Q: What does harmonic transition-state theory on r2SCAN+rVV10//rev-vdW-DF2 give for the CH2N* → HCN* + H* step on Al-terminated D0₂₃-ZrAl3(110) (remark: the same calculation in rev-vdW-DF2 missed its lab check on barriers)?
A: The log10 of the forward rate constant in s⁻¹ at 200 °C is 0.6, the log10 of the forward rate constant in s⁻¹ at 300 °C is 2.7, the log10 of the forward rate constant in s⁻¹ at 400 °C is 4.3 and the log10 of the reverse rate constant in s⁻¹ at 300 °C, per site at unit coverages is 7.8.

Task: estimate the DFT-HSE06 result for C on the O site paired with Zr on the Hf site in baddeleyite-type hafnium dioxide (charge +1, spin 1/2, on the O site with 3 Hf at a mean 2.08 Å, about C1 symmetry, nucleus: Zr with 6 O at 2.08 to 2.22 Å and 1 C at 2.14 Å, part of the defect, 2.14 Å from the atom with the most spin) (remark: the isotropic part is numerically unsure by about 3 MHz; the isotropic part lacks core polarization).
Answer: isotropic ⁹¹Zr HFCC -4.01 MHz

Task: estimate the r2SCAN+rVV10 result for the band of the Hf-O stretch of OH bonded to Hf (mixed with the motion of the slab's own bonds; the lower in wavenumber of 2 such; one mode per cell) at the reacting site after the step O-H* + O-Hf(OH)3* → (O)2Hf(OH)2* + H2O (earlier: HfCl4 binds at O-H and loses Cl as HCl, then H2O replaces the grafted group's Cl with OH, releasing HCl (three times)) on amorphous SiO2 with a surface OH density of 4.1 nm⁻² (1.5 nm² cell) (remark: one small patch, and a learned potential made the glass; the product may have lower forms; less sure, as it couples to atoms that were held).
Answer: weight of the assigned motion in the band 49 %

Q: What does rev-vdW-DF2 give for solid Os(C16H20) (C16H20 has SMILES CC(C)(c1ccc[cH-]1)C(C)(C)c1ccc[cH-]1) (molecular crystal, space group P21/c, 12 formula units per primitive cell, hypothetical packing copied from the Ru analogue) (remark: this method missed its lab check on differences between like compounds; this functional's sublimation energies depend on the pseudopotentials)?
A: The E_sub (no ZPE or thermal corrections) is 114.5 kJ/mol, the sublimation enthalpy at 298 K from the static energy with a −2RT correction is 109.5 kJ/mol, the E(unrelaxed isolated molecule) − E(crystal per molecule) is 116.0 kJ/mol and the energy of the gas-phase optimised molecule relative to the isolated molecule in its crystal conformation is -1.5 kJ/mol.

Task: estimate the r2SCAN+rVV10 on rev-vdW-DF2 geometries result for an ordered monolayer of the aminosilane C16H37NSi (O-H* + R-SiMe2(NMe2) → O-SiMe2R* + HNMe2, R = dodecyl) on 4H-SiC(0001), with one OH on each top Si atom (remark: this kind of calculation missed its lab check; on the hexagonally stacked one of this polytype's two terraces; at one density or more, the reference surface relaxed to a lower form).
Answer: most stable coverage by energy per molecule (among 2.04, 2.44 and 3.05) 2.04 molecules/nm²

Q: What does DFT-HSE06 give for Fe on the B site in zinc-blende boron arsenide (in its lowest form at each charge) (remark: not checked against measurements)?
A: The lowest principal elastic dipole moment at charge -1 and EF = Ev (positive sign: defect expands the lattice) is 13.3 eV, the elastic dipole tensor, middle principal component, q = -1, EF at VBM, positive if the defect expands the lattice is 13.3 eV and the largest elastic dipole eigenvalue at charge -1, Fermi energy at the valence-band maximum (positive if the lattice expands) is 15.2 eV.

Q: What does HISS give for an interstitial Mo atom in α-aluminium oxide (R-3c, no. 167) (net spin 2 μB at charge +2 and 1 μB at charge +1) (remark: such barriers missed their lab check, and real ones can be far lower)?
A: The activation barrier for capture of an electron at charge +2, Marcus model is 1.26 eV.

Task: estimate the DFT-r2SCAN result for Ca on Ga's site next to a vacancy of Ga in β-Ga2O3 (C2/m) (on the Ga site with 4 O neighbours at a mean 1.84 Å and the Ga site with 4 O neighbours at a mean 1.84 Å, net spin 3 μB at charge +3 and 4 μB at charge +2) (remark: it has rearranged away from the named sites; the same atoms are lower as another defect; the spin is unsure; one charge is never the lowest (negative U); one vibration describes it poorly; one charge would lose its carrier to a band; the host also self-traps holes; such barriers missed their lab check, and real ones can be far lower).
Answer: classical hole capture barrier at charge +2 from the configuration coordinate diagram 1.16 eV

Task: estimate the RPBE on rescaled r2SCAN geometries result for S trapped at a vacancy of Pt in PtAl2 (Fm-3m) (S next to 8 Al) (remark: not checked against measurements; the lowest interstitial has a host atom off its site, which may take a high barrier to reach; in the undisturbed crystal it would dissolve less, bind to vacancies much more strongly and perhaps move faster).
Answer: binding energy of interstitial sulfur to the vacancy excluding ZPE (positive for attraction) 2.26 eV and energy released when the vacancy captures an interstitial S atom (positive if exothermic, with r²SCAN zero-point correction) 2.27 eV

Task: estimate the optB88-vdW on rev-vdW-DF2 geometries result for an ordered monolayer of the phosphonic acid C6H2F5O3P (R-PO(OH)2 → RPO3H* + ½ H2, R = pentafluorophenyl) on bare Pt(111) surface (4.28 molecules per nm², 2 per cell) (remark: not checked against measurements).
Answer: energy change per molecule on reaction of the gas with the uncoated surface (negative if energy is released) -1.43 eV

Q: What does r2SCAN+rVV10//rev-vdW-DF2 give for the dissociation step *(CH3)2NNH2 → *N(CH3)2 + *NH2 on O/Mo(110) with 10.7 O atoms per nm² already on the surface (1.12 nm² cell) (remark: the same calculation in rev-vdW-DF2 missed its lab check on clean surfaces' barriers; the layer rearranges into a higher form than its reference, and a lower one may exist; the layer has a lower arrangement that the search missed)?
A: The Ea from the adsorbed reactant is 0.83 eV.

Q: What does DFT-HSE06 give for an indium dangling bond with two P neighbours and one O neighbour plus an added H atom, near an Al2O3/InP(001) (In-terminated) interface (0.3 Å into the InP from interface 2, the lower cation-terminated (001) face of InP against Al2O3) (remark: one site in one model)?
A: The total spin magnetization in charge state 0 is 0.00 μ_B.